Computed values

crystal, system, functional, remark, minimum adsorbate–substrate bond length d(Cl–Mo) [Å], largest Cl(adsorbate)–Mo(surface) bond distance [Å], Δz above the uppermost heavy atom of the adsorbate-free surface [Å]
bare (110)-oriented molybdenum surface, "Cl atom (bonded to 3 Mo of the surface; one of 3 alike) of reacted SiHCl3 (split into SiH (on Mo) and 3 × Cl (on Mo)), adsorbed at an areal density of 0.89/nm²", r²SCAN+rVV10, other products may be lower, 2.49, 2.58, 1.9